Simulation summary

Compound, Symmetry, System, Functional, Remark, Net moment [μB per atom], experimental value
tetragonal MnSn₄Te₅, "I4, tetragonal", "(110)-oriented surface, film 6.9 angstroms in thickness", r2SCAN+rVV10, not the ground state, 0.50, -
Co3Al4, R3m, "(11-20) surface, 5.4 Å film", HISS, -, 0.75, -
cubic Ba₂SrMnO₆, "Fm3̄m, cubic", -, OFR2, -, 0.10, -
CrRh₂, -, "(010)-oriented film, ~14 Å thick ({10-10} of the parent hexagonal lattice), outermost Rh replaced by Ni", DFT-PBEsol, doubtful, 0.04, -
cubic BaSrCrNbO₆, "F4̄3m, cubic", -, DFT (r2SCAN), not the ground state, 0.30, -
tetragonal CeNi₂P₂, "I4/mmm, tetragonal", "(100)-oriented surface, film 7.8 angstroms in thickness", PBEsol+SOC, -, 0.08, -
orthorhombic NiPdAuZn, "Pmmm, orthorhombic", -, DFT (r2SCAN), -, 0.14, -
rhombohedral Rh₂Ni₃, "R3̄m, rhombohedral", "(0001)-oriented surface, film 10.3 angstroms in thickness", LDA (VWN), -, 0.66, -
trigonal KV₂Cl₆, "P3̄1m, trigonal", -, hybrid DFT (HSE06), -, 0.56, -
orthorhombic FeCo₃Pd₃, "Imm2, orthorhombic", "(010)-oriented surface, film 8.9 angstroms in thickness", hybrid DFT (HSE06), -, 1.48, -
VCo, Pm-3m, -, hybrid DFT (HSE06), -, 1.00, -
tetragonal PuTe₂, "P4/nmm, tetragonal", -, BEEF-vdW, -, 1.72, -
ScFe6Ge6, P6/mmm, -, DFT (LDA), not the ground state, 0.91, -
γ-MnO₂, "C2/m, monoclinic", "(001)-oriented surface, film 10.5 angstroms in thickness", HISS, not the ground state, 1.00, -
tetragonal DyCu₂Si₂, "I4/mmm, tetragonal", -, PBEsol+SOC, -, 0.92, -
tetragonal TmCo₂B₂C, "I4/mmm, tetragonal", -, MS-PBEl, -, 0.44, "TmCo2B2C (phase not stated): saturation moment per atom 0.75 μB (0.65 K, at 15 T)"
Mg4MnCd3S4Te4, Cm, -, DFT-PBEsol, -, 0.31, -
tetragonal Zr₄Sn₄Fe₂CoNi, "P4, tetragonal", -, DFT-PBEsol, -, 0.15, -
CmCl3, P63/m, "(10-10) surface, 6.4 Å film", DFT (r2SCAN), -, 1.75, -
MnNi5, Cmmm, "(010) surface, 10.5 Å film", DFT (r2SCAN), -, 1.22, -
Rb2CrCl4, I4/mmm, "(100) surface, 5.0 Å film", DFT-PBEsol, -, 0.57, -
hexagonal Fe₃GeTe₂, "P6₃/mmc, hexagonal", "2D slab, 2 ML", TM, -, 1.08, -
tetragonal IrCo, "I4₁/amd, tetragonal", "(001)-oriented surface, film 7.4 angstroms in thickness", HISS, -, 1.33, -
FeCoNi, -, "(001)-oriented film, ~11 Å thick, indexed on the ordered crystal's axes, outermost Fe replaced by Mn", DFT-PBEsol, -, 1.75, -